{"formula": "ferroelectric LiTaO3", "sg": "R3c, No. 161", "case": "(11-20) surface, slab thickness = 7.8 Å", "xc": "GGA-PBE", "surface energy [J/m²]": 1.25}
{"formula": "FeCoPt", "sg": "P3m1, No. 156", "case": "(11-20) surface, slab thickness = 6.6 Å", "xc": "GGA-PBEsol", "surface energy [J/m²]": 2.34}
{"formula": "IrPd2NiGe2", "sg": "P-4m2, No. 115", "case": "(001) surface, slab thickness = 12.9 Å", "xc": "GGA-PBE", "surface energy [J/m²]": 1.16}
{"formula": "KH", "sg": "Fm-3m, No. 225", "case": "(110) surface, slab thickness = 15.9 Å", "xc": "vdW-DF-C09", "surface energy [J/m²]": 0.44}
{"formula": "Ba2N", "sg": "R-3m, No. 166", "case": "(11-20) surface, slab thickness = 7.8 Å", "xc": "r²SCAN", "surface energy [J/m²]": 0.24}
{"formula": "Li2PdO2", "sg": "Immm, No. 71", "case": "(010) surface, slab thickness = 3.8 Å", "xc": "GGA-PBEsol", "remark": "doubtful: it includes the strain energy of another functional's geometry", "surface energy [J/m²]": 0.66}
{"formula": "rock-salt RbBr", "case": "(001) surface, slab thickness = 6.8 Å", "xc": "GGA-PBEsol", "surface energy [J/m²]": 0.10}
{"formula": "In2AlNAs2", "sg": "Imm2", "case": "(100) surface, 5.8 Å film", "xc": "GGA-PBEsol", "remark": "doubtful: it includes the strain energy of another functional's geometry", "surface energy [J/m²]": 0.66}
{"formula": "NbWMo2", "sg": "Cmm2, No. 35", "case": "(010) surface, slab thickness = 6.8 Å", "xc": "GGA-PBE", "surface energy [J/m²]": 2.88}
{"formula": "CaZn2As2", "sg": "P-3m1, No. 164", "case": "(11-20) surface, slab thickness = 8.4 Å", "xc": "PET-MAD-S 1.6 (machine-learned potential)", "surface energy [J/m²]": 0.75}
{"formula": "KCaCO3F", "sg": "P-6m2, No. 187", "case": "(11-20) surface, slab thickness = 7.7 Å", "xc": "SevenNet-0 (machine-learned potential)", "surface energy [J/m²]": 0.46}
{"formula": "Ti2SiGe", "sg": "P-6m2", "case": "(010) surface, 5.2 Å film", "xc": "GGA-PBE", "remark": "doubtful: it includes the strain energy of another functional's geometry", "surface energy [J/m²]": 1.71}
{"formula": "Pd", "case": "(111) surface, slab thickness = 9.0 Å", "xc": "GGA-PBEsol", "surface energy [J/m²]": 1.68, "expt.": "Pd (fcc, Fm-3m): mean surface energy 2.1 J/m²"}
{"formula": "monoclinic Cr3Se4", "sg": "C2/m, No. 12", "case": "(110) surface, slab thickness = 7.0 Å", "xc": "PET-OMat-S (machine-learned potential)", "surface energy [J/m²]": 0.52}
{"formula": "NaBiTe2", "sg": "R-3m, No. 166", "case": "(11-20) surface, slab thickness = 4.5 Å", "xc": "AM05", "remark": "doubtful: it includes the strain energy of another functional's geometry", "surface energy [J/m²]": 0.20}
{"formula": "AlInGa4As6", "sg": "Cm, No. 8", "case": "(010) surface, slab thickness = 12.2 Å", "xc": "GGA-PBEsol", "surface energy [J/m²]": 0.65}
{"formula": "Nb5Sb4", "sg": "I4/m, No. 87", "case": "(001) surface, slab thickness = 5.4 Å", "xc": "GGA-PBEsol", "remark": "doubtful: it includes the strain energy of another functional's geometry", "surface energy [J/m²]": 1.68}
{"formula": "alpha-Zr", "sg": "P63/mmc", "case": "(0001) surface, 5.2 Å film", "xc": "GGA-PBE", "surface energy [J/m²]": 1.53, "expt.": "Zr (α (hcp), P63/mmc): mean surface energy 1.9 J/m²"}
{"formula": "ordered In0.4Al0.6As0.8Sb0.2", "sg": "R3m, No. 160", "case": "(11-20) surface, slab thickness = 6.4 Å", "xc": "GGA-PBE", "surface energy [J/m²]": 0.54}
{"formula": "HfSiSe", "sg": "P4/nmm, No. 129", "case": "(100) surface, slab thickness = 7.1 Å", "xc": "r²SCAN", "remark": "doubtful: it includes the strain energy of another functional's geometry", "surface energy [J/m²]": 1.75}
{"formula": "HfSn", "sg": "R-3m, No. 166", "case": "(11-20) surface, slab thickness = 6.4 Å", "xc": "PET-MAD-S 1.6 (machine-learned potential)", "surface energy [J/m²]": 1.32}
{"formula": "In2GaP3", "sg": "Imm2, No. 44", "case": "(010) surface, slab thickness = 6.1 Å", "xc": "DFT-LDA", "surface energy [J/m²]": 0.90}
{"formula": "Sc2Al", "sg": "P63/mmc, No. 194", "case": "(10-10) surface, slab thickness = 12.6 Å", "xc": "MACE-MPA-0 (machine-learned potential)", "surface energy [J/m²]": 1.41}
{"formula": "zinc-blende CdS", "sg": "F-43m, No. 216", "case": "(110) surface, slab thickness = 6.2 Å", "xc": "r²SCAN", "surface energy [J/m²]": 0.50}
{"formula": "Fe2Co3Al", "sg": "P4/mmm, No. 123", "case": "(110) surface, slab thickness = 4.0 Å", "xc": "EAM (force field)", "surface energy [J/m²]": 1.68}
{"formula": "hexagonal Na3Sb", "case": "(10-10) surface, slab thickness = 4.6 Å", "xc": "PET-OMat-S (machine-learned potential)", "surface energy [J/m²]": 0.41}
{"formula": "L10 NiFe", "case": "(110) surface, slab thickness = 3.5 Å", "xc": "RPBE", "remark": "doubtful: it includes the strain energy of another functional's geometry", "surface energy [J/m²]": 2.43}
{"formula": "SrZrO2", "sg": "R3m, No. 160", "case": "(11-20) surface, slab thickness = 5.4 Å", "xc": "GGA-PBEsol", "surface energy [J/m²]": 0.53}
{"formula": "CoCu5", "sg": "P2/m", "case": "(001) surface, 12.4 Å film", "xc": "MACE-MPA-0 (machine-learned potential)", "surface energy [J/m²]": 1.26}
{"formula": "ordered Mg0.25Cd0.75O", "sg": "Amm2, No. 38", "case": "(010) surface, slab thickness = 4.3 Å", "xc": "r²SCAN", "surface energy [J/m²]": 2.30}
{"formula": "Zn2SSe", "sg": "P3m1", "case": "(11-20) surface, 7.9 Å film", "xc": "DFT-LDA", "remark": "doubtful: it includes the strain energy of another functional's geometry", "surface energy [J/m²]": 0.48}
{"formula": "TiMoSi4", "sg": "P2/c", "case": "(001) surface, 8.9 Å film", "xc": "r²SCAN", "remark": "doubtful: it includes the strain energy of another functional's geometry", "surface energy [J/m²]": 1.87}